Calculated properties

formula; case; method; remark; retained spectral weight (unfolded band, Fermi surface) [%]; relative Zn weight in the band's Fermi-surface states [%]; projected weight of the undoped band on the atom to be replaced, at the Fermi surface [%]
Ge-site-doped SiGe (F-43m) with 3.7×10²⁰ Zn atoms per cm³ (1.56% of that sublattice); ordered alloy, periodic array of neutral dopants, at the undoped r2SCAN lattice, no spin-orbit coupling; r2SCAN meta-GGA; not checked against measurements; 53; 8.5; 0.9